Computed values

r2SCAN+D3(BJ)-ATM gives the (11-20) face of MgTiN2 (magnesium titanium nitride) in R-3m (slab thickness = 10.5 Å) a γ_surf of 2.89 J/m².

MS0 predicts that ordered Sn0.5Si0.5STe in P21 has a computed E_g of 1.68 eV.

TASK gives a neutral S vacancy (V(S)) (site 3 of 3) in ordered Hf0.5Zr0.5S0.75Se1.25 in P1 (supercell size: 24 atoms) a computed max. energy gap near E_F of 0.369 eV and a computed HOMO-LUMO energy gap ΔE_HL of 0.000 eV.

rMS-RPBEl predicts that the Mg-Al-Pd-Cu compound Mg19AlPd8Cu4 in Cm has a near-Fermi-level density of states (DOS, window half-width ≈ 0.4 eV) of 0.332 states/eV per atom.

DFT-PBEsol predicts that LaNi4Ge2 (lanthanum nickel germanide) in I4/mcm (remark: without LO-TO splitting) has an ω_max(Γ) of 298 cm-1.

DFT-r2SCAN predicts that a neutral Ga vacancy (V(Ga)) in Y-Cu-Ga compound YCu3Ga2 in Cmmm (supercell size: 36 atoms) has a near-Fermi-level density of states (DOS, window half-width ≈ 0.4 eV) of 0.387 states/eV per atom.

DFT-r2SCAN gives CaCoMnGe2 (calcium cobalt manganese germanide) in I-4m2 (remark: doubtful) a near-Fermi-level density of states (DOS, window half-width ≈ 0.4 eV) of 0.410 states/eV per atom, a spin polarisation near the Fermi level of 12.79 % and a highest spin moment of any atom of 3.488 Bohr magnetons.

BEEF-vdW gives LiAgScAlSe4 in I-4 a cell volume per atom of 26.3 A^3/atom.

DFT-HSE06 predicts that the (100) face of Zr2FeSi2 (zirconium iron silicide) in P4/mbm (slab thickness = 12.3 Å) (remark: doubtful: it includes the strain energy of another functional's geometry) has a γ_surf of 2.23 J/m².

DFT-PBEsol predicts that a neutral Co vacancy (V(Co)) in Ti-Co-Al compound TiCoAl4 in Amm2 (supercell size: 36 atoms) has a near-Fermi-level density of states (DOS, window half-width ≈ 0.4 eV) of 0.563 states/eV per atom.

DFT-r2SCAN predicts that a Sc-for-Ca substitution (Sc(Ca)) in orthorhombic CaGeO3 perovskite (on 1 of 8 sublattice sites) has an energy of substitution of 0.39 eV.

HSE06+D3(BJ) predicts that the neutral Li interstitial (Li(i)) in GeS2O8 in C2/m (33-atom host supercell, chemical potentials taken from the elemental phases) (remark: doubtful: it includes the strain energy of another functional's geometry) has an energy of formation of -2.51 eV.

r2SCAN+rVV10 gives a neutral Ni antisite on the Ga site (Ni(Ga)) (4-fold site) in Sr-Pt-Ni-Ga compound SrPtNiGa2 in P4/nmm (30-atom host supercell, chemical potentials taken from the elemental phases) an energy of formation of 1.42 eV.

DFT-PBEsol predicts that a neutral V-on-Cu antisite in V6RhCu in Pm-3 (32-atom cell, from the pure elements) has an energy of formation of -0.38 eV.

rev-vdW-DF2 gives the (010) surface of La2PdGe2 in C2/m (6.6 Å film) a near-Fermi-level density of states (DOS, window half-width ≈ 0.2 eV) of 0.814 states/eV per atom.

DD-RSH-CAM predicts that Rh substituting for Cd in Cd2SnO4 in Pbam (1 in 8) has a computed HOMO-LUMO energy gap ΔE_HL of 2.408 eV, a total spin moment per cell of 3 Bohr magnetons and a highest spin moment of any atom of 2.531 Bohr magnetons.